Computed values

Calculations on V_O defect in the interface region of HfO2 on Si(001) (1.0 Å into the amorphous HfO2 from interface 2, the lower (001) face of Si against HfO2, at a site bonded to 1 Hf + 1 Si) with r2SCAN (remark: one site in one model; shallow levels aren't counted) yield a thermodynamically stable charge state across the entire band gap of Si of 0.00 e.

With r2SCAN ΔSCF, we obtain for a boron-on-nitrogen antisite defect (B_{N}) in zinc-blende boron nitride (charge -2, atom: B with 4 B at 1.58 Å, part of the defect) (remark: such values missed their lab check, which had only other elements) a ΔBE(B 1s) vs. defect-free bulk of -10.08 eV, a B 1s BE shift due to initial-state effects, relative to the perfect lattice of -9.58 eV and a final-state contribution to the B 1s core-level shift relative to the perfect crystal of -0.50 eV.

With harmonic transition-state theory on optB88-vdW//rev-vdW-DF2, we obtain for the elementary step Ir(PF3)4* → Ir(PF3)3* + PF3* on IrAl(110) with mixed Al/Ir termination (remark: the same calculation in rev-vdW-DF2 missed its lab check on barriers; the saddle is mainly another motion than the bond's breaking) a base-10 logarithm of the forward reaction rate constant in s⁻¹ at 200 °C of 11.2, a base-10 logarithm of the forward reaction rate constant in s⁻¹ at 300 °C of 11.4, a base-10 logarithm of the forward reaction rate constant in s⁻¹ at 400 °C of 11.5 and a log10 of the backward rate constant in site⁻¹ s⁻¹ at 300 °C and unit coverages of -8.8.

With r2SCAN+rVV10, we obtain for the reaction Si-O + H2O → Si-OH + H-O of one molecule with one Si-O bond in Si27C18O45H54 supercell representing low-k OSG (SiCOH) with 2 terminal methyls per 3 Si (before reaction, molecule adjacent to a single bond of length 1.61 Å selected for low TS energy, target Si bound to 4 O, departing O bound to 2 Si with a bond angle of 133°) (remark: the glass is a bond-switching model) a Bader charge on the attacked Si atom of 3.27 e, an atoms-in-molecules (AIM) net charge of the leaving oxygen of -1.63 e, a q_Bader(O of the molecule) of -1.27 e and an atoms-in-molecules (AIM) net charge of the transferred hydrogen of 0.63 e.

Calculations on the reaction Hf-O + H2O → Hf-OH + H-O of one molecule with one Hf-O bond in amorphous HfSiO4 (at one 2.24 Å bond picked as typical, with the attacked Hf bonded to 6 O, and the leaving O to 1 Si and 2 Hf at angles of 104° and 127° to the bond, with the molecule beside it, before it reacts) with r2SCAN+rVV10 (remark: a learned potential made the glass; other bonds change too) yield a Bader charge on the attacked Hf atom of 2.67 e, an atoms-in-molecules (AIM) net charge of the leaving oxygen of -1.51 e, a q_Bader(O of the molecule) of -1.27 e and an atoms-in-molecules (AIM) net charge of the transferred hydrogen of 0.65 e.

With TASK on r2SCAN geometries, we obtain for heavily antimony-doped SnO2 (P42/mnm) with 2.08% tin-site substitution (5.7×10²⁰ cm⁻³) (non-SOC calculation, ordered array of neutral impurities, host at its undoped r2SCAN lattice constants) (remark: not checked against measurements) a Fermi level relative to the conduction band minimum in the rigid-band model of the undoped host with the same number of electrons of 0.827 eV and a DOS(EF) of the pristine host under equivalent rigid-band electron doping of 1.2e+21 per eV per cm³.

With RPBE + transition-state theory with r2SCAN vibrations, we obtain for a palladium-site vacancy (V_{Pd}) in Al3Pd2 (No. 164) (remark: the same calculation in r2SCAN missed its lab check on diffusion in compounds) a base-10 logarithm of the point-defect diffusivity (cm²/s) at 300 °C for migration within the basal plane of -17.4.

Calculations on a Si dangling bond (backed by two Si and one O) with As in place of the Si (charge 0; 0.5 Å into the Si from the Si/SiO2 interface at the channel's upper face; nearest its centre are As at 0.0 Å, O at 1.8 Å and Si at 2.4 Å) in a stack of Si(001)/SiO2/HfO2 stack with PBEsol on HSE06 geometries (remark: atoms' shifts narrowly missed their lab check; one small model of the interface) yield an initial-state contribution to the defect-induced O 1s binding-energy shift of an atom 1.8 Å from the defect's center of -0.09 eV, an initial-state ΔBE(Si 2p) due to the defect (avg. of 2 atoms, 2.4 Å from defect center) of 0.30 eV, an initial-state contribution to the defect-induced O 1s binding-energy shift of an atom 3.0 Å from the defect's center of -0.01 eV, an initial-state contribution to the defect-induced O 1s binding-energy shift of an atom 3.2 Å from the defect's center of -0.02 eV, an initial-state contribution to the defect-induced Si 2p binding-energy shift of an atom 3.3 Å from the defect's center of -0.11 eV and an initial-state contribution to the defect-induced Si 2p binding-energy shift of an atom 3.6 Å from the defect's center of -0.02 eV.

Calculations on substitutional defect Bi_Se in an unsupported 1T-PtSe2 sheet one monolayer thick with HSE06 (remark: a hybrid suits the metal reservoir poorly; a lower bound, as the guest's own compounds aren't counted; not checked against measurements) yield an E^f[D^0] at the Pt-rich limit, with solid Bi as the Bi reservoir of 0.51 eV and an E^f[D^0] at the Se-rich limit, with solid Bi as the Bi reservoir of 1.28 eV.

Calculations on an O atom (bonded to 2 In and 2 Ga at 1.90 to 2.30 Å) in amorphous InGaZnO4 quenched at 270 K/ps (quenched sample no. 5, free of defects) with HSE06 on r2SCAN geometries (remark: such values missed their lab check; a learned potential made the glass) yield a C_Q(¹⁷O) of -1.24 MHz.

With ωB97X-D3(BJ), we obtain for gaseous Ni(O2CH)2⁻ (doublet, anion of: bis(formato)nickel) an energy of zero-point vibrations of 1.244 eV.

Calculations on an unsupported 8-cation-layer (111) slab cleaved from ferroelectric o-Hf0.5Zr0.5O2 (Pca21) (polar axis: c, ordering: alternate Hf/Zr planes, positive face: F⁻ added, negative face: O → F, count on each face: 1 per 45 Å² cell) with r2SCAN+rVV10 (remark: not checked against measurements) yield an effective coordination number (ECN) in cation layer 7, counting from the positively polarised face of 6.8 and an effective coordination number (ECN) in cation layer 8, counting from the positively polarised face of 5.9.

With ωB97M-V/SMD//B3LYP-D4 with no outer waters, we obtain for aqueous [In(CN)(H2O)6]²⁺ (pentagonal bipyramidal, singlet, ligand bound by 1 C; ligand, in any protonation state: cyanide) a partial charge on In from IAO population analysis of 1.54 e, an IAO fragment charge of the CN ligand of -0.51 e, a ⟨q_IAO⟩ of the H₂O ligands of 0.16 e and an IAO charge on the most positive H of 0.446 e.

Calculations on the reaction [C6H6N]* + MoO2Cl2 → Cl* + [C6H6N]MoO2Cl at a full inhibitor layer of aniline (bound by aniline + OH* → C6H6N* + H2O; 4.2 per nm²) on a-HfO2 slab with 6.7 surface OH per nm² (1.19 nm² surface unit cell, gas-phase pressure of 10 Pa) with transition-state theory on optB88-vdW//r2SCAN+rVV10 (remark: not checked against measurements; an unconfirmed saddle; one patch of a glass that a learned potential made; with estimated vibrations) yield a log10 of the rate constant from the adsorbed state in s⁻¹ at 400 °C of 5.1.

With r2SCAN, we obtain for an O atom (bonded to 2 In and 2 Ga at 1.87 to 2.48 Å) in amorphous 1:2:1 indium-gallium-zinc oxide (quenched sample no. 1, free of defects) (remark: such values missed their lab check; a learned potential made the glass) a C_Q(¹⁷O) of 2.70 MHz and an EFG tensor asymmetry of 0.57.

Calculations on the reaction O-H* + MoCl5 → O-MoCl4* + HCl at a full inhibitor layer of ethanol (bound by EtOH + OH* → C2H5O* + H2O; 4.7 per nm²), less one molecule per cell, on a-Ta2O5 slab with 4.7 surface OH per nm² (1.27 nm² surface unit cell, gas-phase pressure of 10 Pa) with transition-state theory on optB88-vdW//r2SCAN+rVV10 (remark: not checked against measurements; a surface atom is drawn up, over an unknown barrier; from a constrained structure, not a true saddle; one patch of a glass that a learned potential made; the slab has a lower form; the top may be a constrained point on the way into the layer; with estimated vibrations) yield a log10 of the net rate per site in s⁻¹ at 250 °C, ignoring competing reactions of 1.5, a log10 of the net rate per site in s⁻¹ at 400 °C, ignoring competing reactions of 1.2 and a log10 of the net rate per site in s⁻¹ at 550 °C, ignoring competing reactions of 1.0.